Calculations on an ordered monolayer of the alkyne C20H38 (R-C≡CH → RCC* + ½ H2, R = octadecyl) on clean Ag(111) (4.63 molecules/nm², 1 per cell) with r2SCAN+rVV10 on rev-vdW-DF2 geometries (remark: this kind of calculation missed its lab check; such changes were mostly too negative) yield a ΔΦ of -1.59 eV.